DFT (r2SCAN) run on Sc2Au4PtMgO8 (100) surface in C2/m, No. 12 (remark: may be polar) finished: surface energy = 0.94 J/m2
DFT (r2SCAN) run on NdRuO3 in Pnma finished: cell volume per atom = 12.2 Å³ per atom